DFT results

Within HISS, a neutral phosphorus-on-indium antisite defect (P_In) (site 1 of 7) in In7P6As in P1, triclinic (28-atom cell) is found to have a theoretical widest gap near the Fermi level of 0.585 eV and a theoretical gap between filled and empty levels of 0.313 eV. The (11-20) surface of VGe2 in P6222 (8.7 Å film) was studied in MACE-MPA-0 (machine-learned potential), where its surface energy equals 1.3 J/m². A thin film exposing the (111) face of Ga6FeY2 (about 15 Å thick (on the ordered crystal's own axes), with Zn for the outermost Ga) was studied in DFT (PBEsol), where its work function equals 3.7 eV. Within DFT (r2SCAN), a manganese-on-silver substitution (Mn_Ag) in chalcopyrite silver indium ditelluride (1 in 8) is found to have a lattice constant a of 6.517 Å, a lattice constant c of 12.90 Å, a mean distance from the doped site to its 4 nearest neighbours of 2.725 Å and a change in volume per atom of 0.441 %. PtZnLa2O6 in P2_1/c, monoclinic was studied in rMS-RPBEl (remark: doubtful), where its mean electron mass equals 1.13 electron masses. A phosphorus-on-sulfur substitution (P_S) (3-fold site) in Ti4MgS8 in R-3m, rhombohedral (1 in 32) was studied in hybrid DFT (HSE06), where its substitution energy equals 1.7 eV. Within HISS, CrSr2N3(001) in P-1, triclinic (6.0 Å film) is found to have an electron affinity of 1.4 eV. Within DFT (PBEsol), the (010) surface of Co3PdNi6 in P21/m (3.5 Å film) is found to have a density of states within about 0.2 eV of the Fermi level of 1.450 states/eV per atom, a spin polarisation near the Fermi level of -76.41 % and a largest spin moment on one atom of 1.941 μB.